Task: estimate the rVV10 result for ZrPtS3Te (P3m1) (+1% biaxial strain in the (0001) plane, other dimensions held).
Answer: lowest Γ-point phonon frequency excluding acoustic modes (imaginary reported as negative) 26.79 cm⁻¹

Q: What does MACE-MPA-0 (machine-learned potential) give for LaAuZnGa2 (I-4m2, no. 119)?
A: The lowest Γ-point phonon frequency excluding acoustic modes (imaginary reported as negative) is 12.57 cm⁻¹.

Q: What does PBE0 give for lithium hydroselenide (Ama2, no. 40)?
A: The lowest Γ-point phonon frequency excluding acoustic modes (imaginary reported as negative) is 80.11 cm⁻¹.

Task: estimate the HSE06 result for Ba2LaBiO6 (C2/m, no. 12).
Answer: lowest Γ-point phonon frequency excluding acoustic modes (imaginary reported as negative) 53.26 cm⁻¹

Q: What does Stillinger-Weber (force field) give for ordered ZnS0.5Te0.5 (R3m, no. 160) ([0001]–[1-100] shear strain: +5.4%)?
A: The lowest Γ-point phonon frequency excluding acoustic modes (imaginary reported as negative) is 43.35 cm⁻¹.

Task: estimate the PBEsol result for CoSi (Pnma).
Answer: lowest Γ-point phonon frequency excluding acoustic modes (imaginary reported as negative) 143.6 cm⁻¹

Q: What does r2SCAN give for Ta4NiIr7 (C2/m, no. 12) (+2% (001) biaxial strain, out-of-plane dimension fixed)?
A: The lowest Γ-point phonon frequency excluding acoustic modes (imaginary reported as negative) is 39.99 cm⁻¹.

Task: estimate the PET-OMat-S (machine-learned potential) result for PdNi2Ge4 (R-3m, no. 166) (+1.5% equibiaxial strain in (0001)).
Answer: lowest Γ-point phonon frequency excluding acoustic modes (imaginary reported as negative) 73.13 cm⁻¹

Q: What does r2SCAN give for Ag2SrI4 (C2/m)?
A: The lowest Γ-point phonon frequency excluding acoustic modes (imaginary reported as negative) is 14.67 cm⁻¹, the relative permittivity ε_r (electronic contribution, averaged over directions) is 3.876 and the n_avg (long-wavelength limit, mean over directions) is 1.969.

Task: estimate the HSE06 result for CaMgPt2Al (I-4m2, no. 119).
Answer: lowest Γ-point phonon frequency excluding acoustic modes (imaginary reported as negative) 95.49 cm⁻¹

Q: What does r2SCAN give for Mg2GaBiO6 (R3, no. 146) (-3% equibiaxial strain in (10-10))?
A: The lowest Γ-point phonon frequency excluding acoustic modes (imaginary reported as negative) is 184.5 cm⁻¹, the relative permittivity ε_r (electronic contribution, averaged over directions) is 4.492 and the n_avg (long-wavelength limit, mean over directions) is 2.119.

Task: estimate the PBEsol result for IrAgCu3 (Cm, no. 8) (+2.4% equibiaxial strain in (001)).
Answer: lowest Γ-point phonon frequency excluding acoustic modes (imaginary reported as negative) 54.19 cm⁻¹

Task: estimate the SevenNet-0 (machine-learned potential) result for HfSiC2 (R3m, no. 160).
Answer: lowest Γ-point phonon frequency excluding acoustic modes (imaginary reported as negative) 139.1 cm⁻¹

Q: What does PBEsol give for ordered Sc0.75In0.25N (Pm-3m, no. 221) (pressure: 3 GPa)?
A: The lowest Γ-point phonon frequency excluding acoustic modes (imaginary reported as negative) is 160.0 cm⁻¹, the orientation-averaged phonon thermal conductivity at 300 K is 20.96 W m-1 K-1 and the mean phonon thermal conductivity κ_ph at 300 K, excluding phonon-isotope scattering is 20.98 W m-1 K-1.

Q: What does PET-MAD-S 1.6 (machine-learned potential) give for Ga6N2P2SbAs (P1, no. 1) (cell parameters taken from Al6N2P2SbAs)?
A: The lowest Γ-point phonon frequency excluding acoustic modes (imaginary reported as negative) is 71.50 cm⁻¹.

Q: What does PBEsol give for ordered Hf0.25Zr0.75Al (Cm, no. 8)?
A: The lowest Γ-point phonon frequency excluding acoustic modes (imaginary reported as negative) is 42.91 cm⁻¹.

Q: What does optB88-vdW give for ZrMoS4 (Pmmn, no. 59)?
A: The lowest Γ-point phonon frequency excluding acoustic modes (imaginary reported as negative) is 25.67 cm⁻¹.

Q: What does rVV10 give for ditin trioxide (R-3, no. 148) (-1.2% equibiaxial strain in (0001))?
A: The lowest Γ-point phonon frequency excluding acoustic modes (imaginary reported as negative) is 109.6 cm⁻¹.

Q: What does PET-MAD-S 1.6 (machine-learned potential) give for CaSc2PdPt (Cmcm, no. 63)?
A: The lowest Γ-point phonon frequency excluding acoustic modes (imaginary reported as negative) is 46.45 cm⁻¹.

Q: What does PET-OMAD-S+D3(BJ) (machine-learned potential) give for As2SSe2 (R-3m)?
A: The lowest Γ-point phonon frequency excluding acoustic modes (imaginary reported as negative) is 67.93 cm⁻¹.

Task: estimate the LDA result for B2NP (P-4m2) (at 4 GPa).
Answer: lowest Γ-point phonon frequency excluding acoustic modes (imaginary reported as negative) 406.0 cm⁻¹

Q: What does SevenNet-l3i5 (machine-learned potential) give for LaCu2BiO2Te2 (P4mm)?
A: The lowest Γ-point phonon frequency excluding acoustic modes (imaginary reported as negative) is -28.78 cm⁻¹.

Task: estimate the r2SCAN result for BaMgCu (P4/nmm, no. 129).
Answer: lowest Γ-point phonon frequency excluding acoustic modes (imaginary reported as negative) 44.48 cm⁻¹

Task: estimate the PBEsol result for aluminium tetraoxycarbide (Cmc2_1, no. 36) (+0.5% equibiaxial strain in (001)).
Answer: lowest Γ-point phonon frequency excluding acoustic modes (imaginary reported as negative) 151.4 cm⁻¹, relative permittivity ε_r (electronic contribution, averaged over directions) 3.364 and n_avg (long-wavelength limit, mean over directions) 1.834
Experimentally, unstrained Al4CO4 (orthorhombic) has a refractive index of 1.985 (at 589 nm, least principal value).